We ran rev-vdW-DF2 on SiHCl2 on Rh(111) and found that its minimum bond length from adsorbed-species chlorine to surface rhodium is 2.52 Å, its minimum bond length from adsorbed-species silicon to surface rhodium is 2.24 Å, its d(Cl–Si) in the adsorbate is 2.18 Å and its d(Si–H) in the adsorbate is 1.49 Å.